| Formula | Space group | Theory | Lowest optical phonon at the zone centre (negative if imaginary) [cm⁻¹] |
|---|---|---|---|
| SrHfSe3 | I4/mcm | MACE-MPA-0 (machine-learned potential) | -50.06 |